Calculated properties

- anticotunnite Li2O: r2SCAN E_f -1.96 eV atom⁻¹ [experiment: Li2O (fluorite type, Fm-3m): formation enthalpy -142.4 kcal/mol (298 K)]
- Fe7Pt (Im-3m), on the lattice of Fe7Ni: LDA mean density of states in a window of roughly ±0.2 eV centred on EF 1.277 states/eV per atom, spin polarization near the Fermi level -8.61 %, largest local magnetic moment (spin contribution) 2.020 Bohr magnetons